{"compound": "monoclinic NaMo2(PO4)3", "space_group": "C2", "method": "r2SCAN+U", "effective mass of holes in the b direction [m_0]": 26, "hole eff. mass (20° from a) [m_0]": 30}
{"compound": "MgZnSnSe4", "space_group": "I-4", "method": "r2SCAN+rVV10 shifted to the HSE06 gap", "refractive index n (λ → ∞)": 2.51, "ε∞": 6.30, "589 nm refractive index": 2.78, "double refraction at long wavelengths": 0.069, "birefringence at 589 nm": 0.076, "direct-transition absorption onset at α = 1 × 10⁴ cm⁻¹ [eV]": 2.24}
{"compound": "triclinic C26H18Br4CuN4O2", "space_group": "P-1", "method": "r2SCAN+rVV10", "me* (2° from [001]) [m_0]": 19}
{"compound": "trigonal CsCaUBr6", "space_group": "P-31c", "method": "r2SCAN+U shifted to the HSE06 gap", "direct-transition absorption onset at α = 1 × 10⁴ cm⁻¹ [eV]": 3.34, "calculated offset of the absorption onset above the band gap [eV]": 0.00, "direct-transition absorption onset at α = 10 × 10⁴ cm⁻¹ [eV]": 3.63, "direct absorption coefficient at 589 nm [per μm]": 0.00, "ideal solar cell efficiency η (thickness L = 0.5 μm, direct absorption) [%]": 1.7}
{"compound": "tetragonal Sr2SnBi2", "space_group": "P4/mbm", "method": "r2SCAN+rVV10", "unscreened plasma energy of the conduction electrons [eV]": 3.96, "lowest principal unscreened plasma frequency [eV]": 3.63, "lowest plasmon frequency [eV]": 11.07, "localized surface plasmon resonance quality factor −ε1/ε2 at 633 nm": 0.03, "absorptance averaged over the solar spectrum in the opaque limit [%]": 48, "T_lum (film thickness 10 nm) [%]": 35}
{"compound": "cubic Ba2Si (dibarium silicide)", "space_group": "Fm-3m", "method": "r²SCAN", "density of states effective mass for electrons [m_0]": 2.2, "electron effective density of states (Nc) at 300 K [per cm³]": 8.4e+19, "spacing of the two lowest CBs [eV]": 1.08, "mh* [m_0]": 0.83, "density-of-states mass md* for holes [m_0]": 2.5, "effective density of states for holes at T = 300 K [per cm³]": 9.9e+19}
{"compound": "tetragonal Pd15Zn4Bi", "space_group": "P4/mmm", "method": "r²SCAN", "optical absorption per unit volume of a small spherical particle in water between 400 and 700 nm [μm²/μm³]": 15, "optical absorption per unit volume of a small spherical particle in water between 700 and 1350 nm [μm²/μm³]": 4.6}
{"compound": "Mn2WSe4", "space_group": "P1", "method": "r²SCAN", "E_f [eV/atom]": -0.54}
{"compound": "LuAlO3", "space_group": "P63/mmc", "method": "r2SCAN + spin-orbit coupling", "spin splitting of the valence band [meV]": 0.00, "coefficient α of the SOC-induced valence-band spin splitting [eV Å]": 0.00, "conduction band spin-splitting energy [meV]": 0.00, "spin-splitting strength α in the conduction band [eV Å]": 0.00}
{"compound": "hexagonal V6BP2", "space_group": "P-62m", "method": "r²SCAN", "resistivity × MFP, worst axis [×10⁻¹⁶ Ω m²]": 24.3}
{"compound": "hexagonal WSe2 (tungsten(IV) selenide)", "space_group": "P-6m2", "method": "r2SCAN+rVV10", "energy above the convex hull [meV per atom]": 27, "atomization energy per atom [eV/atom]": 5.19, "crystal density [g/cc]": 8.39, "formation energy with SOC [eV/atom]": -0.562, "measured": "WSe2 (P63/mmc): cohesive energy 5.13 eV per atom (heats of formation), formation enthalpy -185.3 kJ/mol (298 K); WSe2 (hexagonal, P63/mmc): density 9 g/cm³"}
{"compound": "tetragonal CoRuIr2", "space_group": "I4/mmm", "method": "r²SCAN", "plasma energy [eV]": 7.06, "Fermi-surface rms average of vF [×10⁵ m/s]": 4.83, "ρ0λ product [×10⁻¹⁶ Ω m²]": 5.30, "plasma frequency along the direction where it is lowest [eV]": 6.00, "max. plasma freq. [eV]": 7.53, "product of bulk resistivity and mean free path (ρ0λ) along the optimal axis [×10⁻¹⁶ Ω m²]": 4.86}
{"compound": "tetragonal Cu4TiSe4", "space_group": "I-42m", "method": "r2SCAN shifted to the HSE06 gap", "calculated offset of the absorption onset above the band gap [eV]": 0.37, "direct-transition absorption onset at α = 10 × 10⁴ cm⁻¹ [eV]": 2.48, "direct absorption coefficient at 589 nm [per μm]": 0.00, "ideal solar cell efficiency η (thickness L = 0.5 μm, direct absorption) [%]": 10.9}
{"compound": "HfTaNb2C4", "space_group": "P2/m", "method": "r²SCAN", "ε2^inter(3 eV)": 8.0, "ε2^inter(5 eV)": 13}
{"compound": "cubic Rb2CaNpO6", "space_group": "Fm-3m", "method": "r²SCAN", "wavelength of the dip in R(λ) [nm]": 420, "minimum reflectance of the dip [%]": 18}
{"compound": "orthorhombic Sr2RhPtZn", "space_group": "Imm2", "method": "r²SCAN", "width of the hyperbolic region [eV]": 0.00, "mean imaginary dielectric constant ε₂ due to interband transitions at wavelengths of 800 to 2500 nm": 22}
{"compound": "cubic ordered Hf0.5Ti0.5Ni2", "space_group": "F-43m", "method": "r²SCAN", "wavelength of the dip in R(λ) [nm]": 420, "minimum reflectance of the dip [%]": 52}
{"compound": "LiNpF6", "space_group": "C2/m", "method": "r2SCAN+U", "absolute local spin moment on Np including SOC [μ_B]": 1.66, "total spin moment (SOC included) [μB per formula unit]": 1.89}
{"compound": "orthorhombic K2SnHBr5", "space_group": "Cmc2_1", "method": "r2SCAN+rVV10", "shortest H–Br distance [angstrom]": 1.45, "shortest Sn–Br distance [angstrom]": 2.86, "shortest K–Br distance [angstrom]": 3.19}
{"compound": "YNi2As2", "space_group": "I4/mmm", "method": "r²SCAN", "principal EFG component Vzz at the As site [×10²¹ V/m²]": 14.9, "η of the EFG at As": 0.00, "magnitude of the As quadrupole coupling constant [MHz]": 112, "max. NQR freq. (As) [MHz]": 55.9}
{"compound": "orthorhombic ordered Cs0.75K0.25Se", "space_group": "Immm", "method": "r2SCAN+rVV10", "conduction-band effective mass along b [m_0]": 0.20, "conduction-band effective mass along a [m_0]": 1.5}
{"compound": "trigonal BaPt(AsO4)2", "space_group": "P-3", "method": "HSE", "calculated bandgap [eV]": 4.27}
{"compound": "orthorhombic Ni2IrZn8", "space_group": "Cmmm", "method": "r²SCAN", "calculated bandgap [eV]": 0.00}
{"compound": "orthorhombic Rb2NaTaSe4", "space_group": "Fddd", "method": "r2SCAN+rVV10", "mean Bader charge on rubidium atoms [e]": 0.84, "mean Bader charge on sodium atoms [e]": 0.81, "mean Bader charge on tantalum atoms [e]": 1.78, "mean Bader charge on selenium atoms [e]": -1.07}